Simulation summary

We ran r2SCAN+rVV10 on the interface between Sc(0001) and CaF₂(111) (remark: this method failed a lab check: a work of adhesion's change between two substrates) and found that its work of separation (WoS) is 0.770 J/m², its adhesion energy Wad (capped at twice the metal's surface energy) is 0.771 J/m² and its equilibrium wetting angle θeq is 119 °.
We ran r2SCAN+rVV10 on rhombohedral RbErS₂(101̄1) covered by tetragonal Cu₂HgGeS₄(110) and found that its work of interfacial separation is 0.627 J/m², its shortest nearest-neighbour distance across the interface is 2.16 angstrom and its dipole-induced potential shift at the interface is 2.05 eV.
We ran r2SCAN+rVV10 on orthorhombic DyCl₃(001) covered by hexagonal Ti(101̄0) and found that its shortest nearest-neighbour distance across the interface is 2.34 angstrom and its dipole-induced potential shift at the interface is -0.886 eV.
When cubic GaAs(100) covered by cubic LiCl(100) is calculated with r2SCAN+rVV10, the work of interfacial separation is 0.227 J/m², the shortest nearest-neighbour distance across the interface is 2.91 angstrom and the dipole-induced potential shift at the interface is -0.616 eV.